DFT results

Compound & Symmetry & Functional & Result \\
\hline
tantalum platinum telluride (Ta$_2$PtTe$_6$) & C2/m & r2SCAN+rVV10 & ħω_p 2.35 eV; Fermi velocity v$_F$ (rms) 3.35 ×10⁵ m/s; interconnect figure of merit ρλ 32.8 ×10⁻¹⁶ Ω m²; ħω_p,min 1.20 eV; ħω_p (max) 3.13 eV; ρλ along the most favorable axis 19.7 ×10⁻¹⁶ Ω m² \\
silver nickel titanium sulfide (Ag$_2$NiTi$_2$S$_6$) & P$\bar{3}$1m & DFT-r2SCAN & E$_{hull}$ 36 meV per atom; cohesive energy E$_c$ 4.32 eV/atom; calculated density 4.61 g cm⁻³ \\
strontium iridium silicide (Sr$_2$Ir$_{12}$Si$_7$) & P$\bar{6}$ & DFT-r2SCAN & real permittivity ε′ at 633 nm 3.9; imaginary part of the dielectric function at 633 nm 21 \\
Mg4ZrAu5 & P4/mmm & DFT-r2SCAN & magnetic moment 0.1 μ_B/atom \\
magnesium zinc tin fluoride (MgZnSnF$_6$) & P312 & r2SCAN shifted to the HSE06 gap & zero-frequency electronic refractive index 1.63; high-frequency dielectric constant 2.64; n(589 nm) 1.65; long-wavelength birefringence 0.002; optical anisotropy Δn (589 nm) 0.002; V-number 31 \\
intermetallic Hf$_2$MoPt & Fm$\bar{3}$m & DFT-r2SCAN & K$_0$ 189 GPa \\
intermetallic La$_3$Ag$_2$Ga$_7$ & R$\bar{3}$m & DFT-r2SCAN & La 5d contribution to N(E$_F$) in states per eV per La atom 0.67; La 4f contribution to N(E$_F$) in states per eV per La atom 0.072; Ag 4d contribution to N(E$_F$) in states per eV per Ag atom 0.041; Ga 4s contribution to N(E$_F$) in states per eV per Ga atom 0.027; Ga 4p contribution to N(E$_F$) in states per eV per Ga atom 0.22 \\
Tl$_2$AmP$_4$O$_{12}$ & I$\bar{4}$ & DFT-HSE06 & calculated band gap 1.3 eV \\
intermetallic TiW$_5$ & Cmmm & DFT-r2SCAN & ħω_p 6.14 eV; Fermi velocity v$_F$ (rms) 6.75 ×10⁵ m/s; interconnect figure of merit ρλ 9.66 ×10⁻¹⁶ Ω m²; ħω_p,min 5.87 eV; ħω_p (max) 6.50 eV; ρλ along the most favorable axis 8.75 ×10⁻¹⁶ Ω m² \\
rubidium niobium fluoride (Rb$_2$NbF$_6$) & P$\bar{3}$m1 & r2SCAN shifted to the HSE06 gap & zero-frequency electronic refractive index 1.52; high-frequency dielectric constant 2.30; n(589 nm) 1.53; long-wavelength birefringence 0.014; optical anisotropy Δn (589 nm) 0.021; direct optical absorption onset E$_{onset}$ at 1 μm⁻¹ 2.44 eV \\
gallium iridium selenide (GaIrSe$_3$) & P2$_1$/m & r2SCAN+rVV10 & mean Bader atomic volume of gallium 15.8 Å^3; mean Bader atomic volume of iridium 17.6 Å^3; mean Bader atomic volume of selenium 27.2 Å^3 \\
sodium silver nickel chloride (Na$_2$Ag$_2$NiCl$_6$) & C2/m & r2SCAN+U+rVV10 & E$_{hull}$ 40 meV per atom; calculated density 3.78 g cm⁻³ \\
barium copper scandium oxide (Ba$_2$Cu$_3$ScO$_6$) & P4/mmm & DFT-r2SCAN & E$_{hull}$ 58 meV per atom; cohesive energy E$_c$ 5.13 eV/atom; calculated density 5.91 g cm⁻³ \\
intermetallic PtAu$_2$ & R$\bar{3}$m & DFT-r2SCAN & imaginary dielectric function ε$_2$ (interband only) at 3 eV 9.2; imaginary dielectric function ε$_2$ (interband only) at 5 eV 5.1 \\
intermetallic AgZnAl$_2$ & P2/m & DFT-r2SCAN & optical absorption per unit volume of a small spherical particle in water between 400 and 700 nm 8.3 μm²/μm³; optical absorption per unit volume of a small spherical particle in water between 700 and 1350 nm 1.8 μm²/μm³ \\
intermetallic La$_3$Ag$_2$Zn$_3$ & Cmcm & DFT-r2SCAN & optical absorption per unit volume of a small spherical particle in water between 400 and 700 nm 27 μm²/μm³; optical absorption per unit volume of a small spherical particle in water between 700 and 1350 nm 4.6 μm²/μm³ \\
cesium plutonium zirconium telluride (Cs$_3$Pu$_2$ZrTe$_6$) & C2/m & r2SCAN+rVV10 & hole effective mass along b 17 mₑ; hole effective mass at 3° from the c* axis 30 mₑ \\
La3Ir2Pt2Ge4 & Immm & DFT-r2SCAN & calculated band gap including spin-orbit coupling 0.00 eV \\
cesium potassium tin antimonide (CsKSn$_2$Sb$_2$) & P3m1 & r2SCAN+rVV10 & energy spacing of the two uppermost valence bands 0.70 eV \\
Hf2Pd3Au4 & C2/m & DFT-r2SCAN & optical absorption per unit volume of a small spherical particle in water between 400 and 700 nm 11 μm²/μm³; optical absorption per unit volume of a small spherical particle in water between 700 and 1350 nm 5.4 μm²/μm³ \\
intermetallic GdNiAl & P$\bar{6}$2m & DFT-r2SCAN & real permittivity ε′ at 633 nm -0.49; imaginary part of the dielectric function at 633 nm 22 \\
rubidium strontium tantalum selenide (RbSrTaSe$_4$) & P2$_1$/m & r2SCAN+rVV10 & minimum Ta–Se interatomic distance 2.38 Å; minimum Sr–Se interatomic distance 3.16 Å; minimum Rb–Se interatomic distance 3.43 Å \\
intermetallic Ta$_4$Mo$_3$Pt & Pmmm & DFT-r2SCAN & D(E$_F$) 0.50 per eV per atom \\
V3Ir5 & Cmmm & DFT-r2SCAN & average volume per atom 14 Å3/atom \\